First-principles data

hydroxylated α-cristobalite SiO2(101) (single silanols, 4.9 OH/nm²), reaction O-Zr(C5H5)(NMe2)2* + H2O2 → O-Zr(C5H5)(NMe2)(OOH)* + HNMe2 (co-reactant's ligand exchange; following O-H* + ZrCp(NMe2)3 → O-Zr(C5H5)(NMe2)2* + HNMe2; the grafted Zr is bonded to one O of the surface), lateral cell size 1.63 nm² by r2SCAN+rVV10 => Hirshfeld charge of the reacting N atom (at the transition state) -0.21 e, highest occupied level of the slab (after the step, with any gaseous product gone, relative to vacuum) -5.66 eV, lowest unoccupied level of the slab (after the step, with any gaseous product gone, relative to vacuum) -1.70 eV, change in the cell's outward dipole (after the step, with any gaseous product gone, from the surface before the step) -0.18 e Å